DFT results

Task: estimate the DFT (r2SCAN) result for monoclinic Pb₃SnTe₄ in C2/m, monoclinic (remark: doubtful).
Answer: electron effective mass m* 0.15 m0

Task: estimate the AK13 result for tetragonal BeZnSi₂Sb₄ in I4̄, tetragonal.
Answer: electron effective mass m* 0.27 m0